Calculations on chromium germanide (CrGe4) (Im-3m, #229) with DFT (LDA) yield a volume of 17.2 Å³ per atom.